Computed values

Na2Sn2Te3 (space group #199) by r²SCAN+rVV10 -> computed VBM–CBM gap 0.54 eV
CaFeF5 (space group #15) by GGA-PBE -> computed VBM–CBM gap 1.29 eV
EuRu2P2 (space group #139) by GGA-PBE -> bulk modulus B0 77 GPa
CsTi2F7 (space group #123) by r²SCAN+U -> average volume per atom 16.8 Å3/atom
TlCrCl3 (space group #62) by r²SCAN+rVV10 -> magnetic moment per atom 0.00 μ_B/atom
Gd3Rh2In4 (space group P-62m) by r2SCAN meta-GGA -> crystal density 9.12 g cm⁻³, energy relative to competing phases 63 meV/atom, E_coh per atom 4.27 eV per atom, electronic DOS g(EF) 0.59 per eV per atom
YCBr (space group #12) by r²SCAN+rVV10 -> crystal density 4.67 g cm⁻³, energy relative to competing phases -9 meV/atom, E_coh per atom 5.82 eV per atom, electronic DOS g(EF) 0.24 per eV per atom
Ruddlesden-Popper Sr3Mn2O7, NSP calculation by GGA-PBE -> crystal density 5.58 g cm⁻³, E_coh per atom 5.07 eV per atom, electronic DOS g(EF) 0.84 per eV per atom